Task: estimate the r²SCAN result for Sc₂LiSbO₆ [No. 146].
Answer: EFG Vzz (Li) 0.148 ×10²¹ V/m², Li-site field-gradient asymmetry parameter 0.00, absolute value of the nuclear quadrupole coupling constant of lithium 0.143 MHz, highest nuclear quadrupole resonance frequency of lithium 0.072 MHz, EFG Vzz (Sb) 1.16 ×10²¹ V/m² and Sb-site field-gradient asymmetry parameter 0.00

Task: estimate the r²SCAN result for Sn₂Mg₂Ba [No. 129].
Answer: EFG Vzz (Ba) 3.50 ×10²¹ V/m², Ba-site field-gradient asymmetry parameter 0.00, absolute value of the nuclear quadrupole coupling constant of barium 20.0 MHz and highest nuclear quadrupole resonance frequency of barium 9.98 MHz

Q: What does r²SCAN give for Y3Ag3SnS8 [R-3m]?
A: The EFG Vzz (Ag) is 1.55 ×10²¹ V/m², the Ag-site field-gradient asymmetry parameter is 0.31, the EFG Vzz (Y) is 4.22 ×10²¹ V/m², the Y-site field-gradient asymmetry parameter is 0.36, the EFG Vzz (Sn) is -1.55 ×10²¹ V/m² and the Sn-site field-gradient asymmetry parameter is 0.00.

Q: What does r2SCAN+rVV10 give for ReBrCl3 [C2/m]?
A: The EFG Vzz (Re) is -36.1 ×10²¹ V/m², the Re-site field-gradient asymmetry parameter is 0.17, the absolute value of the nuclear quadrupole coupling constant of rhenium is 1693 MHz, the highest nuclear quadrupole resonance frequency of rhenium is 505 MHz, the EFG Vzz (Br) is -46.2 ×10²¹ V/m² and the Br-site field-gradient asymmetry parameter is 0.33.

Task: estimate the r2SCAN+rVV10 result for C₄H₁₄N₁₂O₂ [No. 14].
Answer: EFG Vzz (O) -12.4 ×10²¹ V/m², O-site field-gradient asymmetry parameter 0.86, absolute value of the nuclear quadrupole coupling constant of oxygen 7.69 MHz and highest nuclear quadrupole resonance frequency of oxygen 2.08 MHz

Q: What does r²SCAN give for TlCs₃F₆ [No. 139]?
A: The EFG Vzz (Tl) is 18.8 ×10²¹ V/m² and the Tl-site field-gradient asymmetry parameter is 0.00.

Task: estimate the r²SCAN result for Li2NbF6 [P-31m].
Answer: EFG Vzz (Li) -0.042 ×10²¹ V/m², Li-site field-gradient asymmetry parameter 0.73, absolute value of the nuclear quadrupole coupling constant of lithium 0.041 MHz, highest nuclear quadrupole resonance frequency of lithium 0.022 MHz, EFG Vzz (Nb) 14.2 ×10²¹ V/m² and Nb-site field-gradient asymmetry parameter 0.09

Task: estimate the r²SCAN result for Fe3Pd12Ag [P4/mmm].
Answer: EFG Vzz (Ag) 1.43 ×10²¹ V/m² and Ag-site field-gradient asymmetry parameter 0.00

Q: What does r²SCAN give for Nb₂ScO₆ [No. 14]?
A: The EFG Vzz (Sc) is 3.70 ×10²¹ V/m², the Sc-site field-gradient asymmetry parameter is 0.20, the absolute value of the nuclear quadrupole coupling constant of scandium is 19.7 MHz, the highest nuclear quadrupole resonance frequency of scandium is 4.20 MHz, the EFG Vzz (Nb) is -2.91 ×10²¹ V/m² and the Nb-site field-gradient asymmetry parameter is 0.43.

Task: estimate the r²SCAN result for AgGe₂O₆As [No. 15].
Answer: EFG Vzz (Ag) 5.93 ×10²¹ V/m², Ag-site field-gradient asymmetry parameter 0.25, EFG Vzz (Ge) -7.19 ×10²¹ V/m², Ge-site field-gradient asymmetry parameter 0.42, absolute value of the nuclear quadrupole coupling constant of germanium 34.1 MHz and highest nuclear quadrupole resonance frequency of germanium 5.60 MHz

Task: estimate the r²SCAN result for CoSrSi₂ [No. 63].
Answer: EFG Vzz (Sr) -6.54 ×10²¹ V/m², Sr-site field-gradient asymmetry parameter 0.80, absolute value of the nuclear quadrupole coupling constant of strontium 48.2 MHz, highest nuclear quadrupole resonance frequency of strontium 7.61 MHz, EFG Vzz (Co) -3.01 ×10²¹ V/m² and Co-site field-gradient asymmetry parameter 0.52

Q: What does r²SCAN give for Cu₂Ni₄Sc [No. 139]?
A: The EFG Vzz (Sc) is -0.54 ×10²¹ V/m², the Sc-site field-gradient asymmetry parameter is 0.00, the absolute value of the nuclear quadrupole coupling constant of scandium is 2.85 MHz, the highest nuclear quadrupole resonance frequency of scandium is 0.611 MHz, the EFG Vzz (Ni) is 3.91 ×10²¹ V/m² and the Ni-site field-gradient asymmetry parameter is 0.27.

Task: estimate the r2SCAN+rVV10 result for CrSe3 [P21/m].
Answer: EFG Vzz (Cr) -1.88 ×10²¹ V/m², Cr-site field-gradient asymmetry parameter 0.41, absolute value of the nuclear quadrupole coupling constant of chromium 6.81 MHz and highest nuclear quadrupole resonance frequency of chromium 3.50 MHz

Task: estimate the r²SCAN result for CdScO₅As [No. 15].
Answer: EFG Vzz (As) 2.30 ×10²¹ V/m², As-site field-gradient asymmetry parameter 0.94, absolute value of the nuclear quadrupole coupling constant of arsenic 17.3 MHz and highest nuclear quadrupole resonance frequency of arsenic 9.83 MHz

Q: What does r²SCAN give for ZnCdS₂ [No. 115]?
A: The EFG Vzz (Cd) is -3.92 ×10²¹ V/m², the Cd-site field-gradient asymmetry parameter is 0.00, the EFG Vzz (Zn) is 1.47 ×10²¹ V/m², the Zn-site field-gradient asymmetry parameter is 0.00, the absolute value of the nuclear quadrupole coupling constant of zinc is 4.35 MHz and the highest nuclear quadrupole resonance frequency of zinc is 1.30 MHz.

Task: estimate the r2SCAN+rVV10 result for C10H16O [P21].
Answer: EFG Vzz (O) -16.8 ×10²¹ V/m², O-site field-gradient asymmetry parameter 0.31, absolute value of the nuclear quadrupole coupling constant of oxygen 10.4 MHz and highest nuclear quadrupole resonance frequency of oxygen 3.06 MHz

Task: estimate the r²SCAN result for RaMg₂As₂O₈ [No. 148].
Answer: EFG Vzz (As) -6.16 ×10²¹ V/m², As-site field-gradient asymmetry parameter 0.00, absolute value of the nuclear quadrupole coupling constant of arsenic 46.3 MHz and highest nuclear quadrupole resonance frequency of arsenic 23.1 MHz

Q: What does r²SCAN give for manganese silicon nitride [No. 33]?
A: The EFG Vzz (Mn) is -2.35 ×10²¹ V/m², the Mn-site field-gradient asymmetry parameter is 0.99, the absolute value of the nuclear quadrupole coupling constant of manganese is 18.8 MHz, the highest nuclear quadrupole resonance frequency of manganese is 4.98 MHz, the EFG Vzz (Si) is 0.38 ×10²¹ V/m² and the Si-site field-gradient asymmetry parameter is 0.88.

Q: What does r²SCAN give for CaCu2O3 [Pmmn]?
A: The EFG Vzz (Ca) is -2.01 ×10²¹ V/m², the Ca-site field-gradient asymmetry parameter is 1, the absolute value of the nuclear quadrupole coupling constant of calcium is 1.98 MHz, the highest nuclear quadrupole resonance frequency of calcium is 0.380 MHz, the EFG Vzz (Cu) is 4.50 ×10²¹ V/m² and the Cu-site field-gradient asymmetry parameter is 0.41.

Q: What does r²SCAN give for AlRuSc₄ [No. 216]?
A: The EFG Vzz (Ru) is 5.81 ×10²¹ V/m², the Ru-site field-gradient asymmetry parameter is 0.00, the absolute value of the nuclear quadrupole coupling constant of ruthenium is 64.6 MHz, the highest nuclear quadrupole resonance frequency of ruthenium is 19.4 MHz, the EFG Vzz (Al) is 1.08 ×10²¹ V/m² and the Al-site field-gradient asymmetry parameter is 0.00.

Task: estimate the r2SCAN+U result for YBiCr2O8 [F222].
Answer: EFG Vzz (Y) 1.18 ×10²¹ V/m², Y-site field-gradient asymmetry parameter 0.15, EFG Vzz (Bi) -1.19 ×10²¹ V/m², Bi-site field-gradient asymmetry parameter 0.70, absolute value of the nuclear quadrupole coupling constant of bismuth 12.2 MHz and highest nuclear quadrupole resonance frequency of bismuth 1.95 MHz

Q: What does r²SCAN give for Al₄Zn [No. 166]?
A: The EFG Vzz (Zn) is -2.18 ×10²¹ V/m², the Zn-site field-gradient asymmetry parameter is 0.00, the absolute value of the nuclear quadrupole coupling constant of zinc is 6.43 MHz and the highest nuclear quadrupole resonance frequency of zinc is 1.93 MHz.

Q: What does r²SCAN give for GaPd₃Mg₆ [No. 36]?
A: The EFG Vzz (Ga) is -4.46 ×10²¹ V/m², the Ga-site field-gradient asymmetry parameter is 0.13, the absolute value of the nuclear quadrupole coupling constant of gallium is 18.4 MHz and the highest nuclear quadrupole resonance frequency of gallium is 9.24 MHz.

Q: What does r²SCAN give for Zn₂NiHf [No. 63]?
A: The EFG Vzz (Hf) is 19.8 ×10²¹ V/m², the Hf-site field-gradient asymmetry parameter is 0.67, the absolute value of the nuclear quadrupole coupling constant of hafnium is 1616 MHz, the highest nuclear quadrupole resonance frequency of hafnium is 330 MHz, the EFG Vzz (Ni) is 4.16 ×10²¹ V/m² and the Ni-site field-gradient asymmetry parameter is 0.95.